According to r²SCAN+rVV10, a (101̄2)-oriented surface of DyMg₂S₃ (P3̄m1) has an E_vac − E_F of 2.46 eV.